DFT results

Ir<sub>2</sub>Si (space group Pnma) by the RPA on two polymorphs (on r2SCAN's orbitals) → random-phase approximation (RPA) energy referenced to the alternative crystal structure -65 meV atom⁻¹
NiGa (space group Cmcm) by the RPA on two polymorphs (on r2SCAN's orbitals) → random-phase approximation (RPA) energy referenced to the alternative crystal structure 125 meV atom⁻¹
PtSi (space group I4/mcm) by the RPA on two polymorphs (on r2SCAN's orbitals) → random-phase approximation (RPA) energy referenced to the alternative crystal structure 159 meV atom⁻¹
α-AlNaO<sub>2</sub> by the RPA on two polymorphs (on r2SCAN's orbitals) → random-phase approximation (RPA) energy referenced to the alternative crystal structure 21 meV atom⁻¹
MnP-type WP (space group Pnma) by the RPA on two polymorphs (on r2SCAN's orbitals) → random-phase approximation (RPA) energy referenced to the alternative crystal structure 26 meV atom⁻¹
Co<sub>2</sub>O<sub>3</sub> (space group C2/m) by the RPA on two polymorphs (on r2SCAN's orbitals) → random-phase approximation (RPA) energy referenced to the alternative crystal structure 231 meV atom⁻¹